Computed values

[r2SCAN] a-InGaZnO₄ (low density, 5.53 g/cc), Ga atom (bonded to 4 O at 1.84 to 1.88 Å), defect-free, quenched sample 3 (remark: such values missed their lab check; a learned potential made the glass): ⁷¹Ga NMR quadrupolar coupling parameter C_Q = 12.0 MHz, electric field gradient asymmetry parameter = 0.75